DFT results

According to r²SCAN, trigonal Hf3Zr2TaN6 (No. 156) has a K_0 of 282 GPa. According to r²SCAN, orthorhombic B3AlNP3 (No. 38) has a K_0 of 165 GPa. According to HSE, cubic BeCu3Te4 (No. 215) has a K_0 of 57 GPa. At the PET-OMat-S (machine-learned potential) level, orthorhombic Pt2Ni3CuAl6 (No. 38) shows a K_0 of 156 GPa.